Simulation summary

## NbRe in Pm-3m
r2SCAN meta-GGA results
N(EF): 0.22 per eV per atom

## NaAlSeS in I212121
r2SCAN meta-GGA results
energy offset between the first and second valence bands: 0.17 eV

## Rh2IrS6 in C2/m
r2SCAN meta-GGA results
stiffness matrix element C11: 286 GPa
stiffness matrix element C12: 89.4 GPa
stiffness matrix element C13: 81.0 GPa
stiffness matrix element C22: 254 GPa
stiffness matrix element C23: 76.1 GPa
stiffness matrix element C33: 139 GPa

## Rb2AgNbTe4 in Fddd
r2SCAN+rVV10 results
formation energy per atom: -0.77 eV atom⁻¹

## RbTaCl6 in R-3m
r2SCAN+rVV10 results
cohesive energy with SOC: 3.92 eV atom⁻¹

## Li4CeSc3S8 in R-3m
r2SCAN meta-GGA results
magnetic moment per atom: 0.06 μB per atom

## La3Cu4Ge4 in Immm
r2SCAN meta-GGA results
reflectivity for light of wavelength 450 nm: 43 %
reflectivity for light of wavelength 550 nm: 44 %
reflectivity for light of wavelength 633 nm: 44 %
reflectivity for light of wavelength 650 nm: 44 %

## CrAgAu6 in P4/mmm
r2SCAN meta-GGA results
distance between nearest gold atoms: 2.87 Å
nearest-neighbour bond length d(Cr–Au): 2.87 Å
nearest-neighbour bond length d(Ag–Au): 2.91 Å

## PdTa3S6 in P63/mcm
r2SCAN meta-GGA results
ρλ figure of merit along the worst transport axis: 28.8 ×10⁻¹⁶ Ω m²
charge-current spin polarization Pj: -1 %

## Pa2Br8F in Immm
r2SCAN+rVV10 results
N(EF): 1.01 per eV per atom

## ZrCo5B2 in Immm
r2SCAN meta-GGA results
absorption cross section per particle volume (C_abs/V) for a small sphere immersed in water, 400 to 700 nm: 13 μm²/μm³
absorption cross section per particle volume (C_abs/V) for a small sphere immersed in water, 700 to 1350 nm: 4.4 μm²/μm³

## DyBe13 in Fm-3c
r2SCAN meta-GGA results
stiffness matrix element C11: 308 GPa
stiffness matrix element C12: 17.7 GPa
stiffness matrix element C44: 125 GPa

## KCa3SbO6 in R-3c
r2SCAN meta-GGA results
energy above the convex hull: 82 meV per atom
cohesive energy (E_coh): 4.93 eV atom⁻¹
ρ: 4.15 g/cm^3
formation enthalpy with spin-orbit coupling: -2.500 eV atom⁻¹

## Ba2Mn2OSe2F2 in I4/mmm
r2SCAN meta-GGA results
conduction-band density-of-states effective mass: 1.2 m0
conduction-band effective DOS at 300 K: 3.2e+19 cm^-3
separation between the lowest conduction band and the next one of the same spin: 0.00 eV
effective mass of a hole (m*h): 2.5 m0
m*_DOS,h: 5.8 m0
Nv at 300 K: 3.5e+20 cm^-3

## Hf3NbGa2 in Cmmm
r2SCAN meta-GGA results
reflectivity for light of wavelength 450 nm: 54 %
reflectivity for light of wavelength 550 nm: 51 %
reflectivity for light of wavelength 633 nm: 52 %
reflectivity for light of wavelength 650 nm: 52 %

## La2CrNi3As4 in P-4m2
r2SCAN meta-GGA results
La atomic magnetic moment μ(La): 0.06 μB
Cr atomic magnetic moment μ(Cr): 3.34 μB